Simulation summary

With r2SCAN+rVV10, we obtain for a sheet of C [Fmmm] (number of layers: 2) a cleavage energy of 0.40 J/m2.

Calculations on a (001) film of ZrO₂ (thickness ≈ 8 Å, Hf substituted for the outermost Zr) with LDA yield an ionization potential of 5.66 eV.